Simulation summary

| formula | symmetry | functional | calculated band gap [eV] |
|---|---|---|---|
| monoclinic Br5 Cs2 Na3 | C2/m | hybrid DFT (HSE06) | 5.2 |
| rhombohedral O6 Sc1 Yb3 | R3̄ | DFT (r2SCAN) | 0.7 |
| triclinic Cl8 Hg2 K1 Mn1 | P1̄ | r2SCAN+U+rVV10 | 1.2 |
| orthorhombic Hf4 N2 Zn1 | Cmcm | DFT (r2SCAN) | 0.0 |